Simulation summary

## low-density a-InGaZnO4 (ρ = 5.24 g/cm³), O atom (bonded to 1 In, 1 Ga and 1 Zn; 3.02 Å from the defect) at interstitial H (charge +1; as a hydroxyl; nearest metals In at 2.6 Å, In at 2.7 Å, Ga at 3.0 Å, Ga at 3.1 Å and Zn at 3.1 Å)
DFT (r2SCAN) results
remark: such values missed their lab check; a learned potential made the glass
¹⁷O quadrupole coupling constant (C_Q): 5.25 MHz
electric-field-gradient (EFG) asymmetry η: 0.53